DFT results

At the MACE-MPA-0 (machine-learned potential) level, TiPtHg (P4/nmm, No. 129) (under +2.4% shear between [100] and [001]) shows an elastic strain energy of 1.306 meV per atom and a shear stress σs of 0.956 GPa.
According to GGA-PBEsol, K₄InI₃Br₂ (C2/m, No. 12) (under uniaxial strain of +3% in the [010] direction) has an elastic strain energy of 3.230 meV per atom and a uniaxial stress (+ tensile, − compressive) of 0.817 GPa.
According to PET-OMat-S (machine-learned potential), ScCa₂BiO₆ (R3, No. 146) (under +1.12% shear between [0001] and [112̄0]) has an elastic strain energy of 0.347 meV per atom and a shear stress σs of 0.724 GPa.
At the r²SCAN level, wurtzite aluminium nitride (P6₃mc, No. 186) (under +4.5% shear between [11̄00] and [112̄0]) shows an elastic strain energy of 8.931 meV per atom and a shear stress σs of 6.121 GPa.
At the GGA-PBEsol level, Sn₇Se₂Te₅ (C2/m, No. 12) (under +1.5% shear between [100] and [010]) shows an elastic strain energy of 1.165 meV per atom and a shear stress σs of 0.839 GPa.
According to r²SCAN, Na₂SiSeO₆ (R3, No. 146) (+1.5% (112̄0) biaxial strain) has an elastic strain energy of 3.179 meV per atom and a mean biaxial stress (tension positive) of 3.140 GPa.
According to PET-MAD-S 1.6 (machine-learned potential), Ba₂NF (R3̄m, No. 166) (+2.4% (0001) biaxial strain) has an elastic strain energy of 7.778 meV per atom and a mean biaxial stress (tension positive) of 2.235 GPa.
According to r²SCAN, LaLuY₂O₆ (Pm, No. 6) (under uniaxial strain of -0.5% in the [100] direction) has an elastic strain energy of 0.135 meV per atom and a uniaxial stress (+ tensile, − compressive) of -0.617 GPa.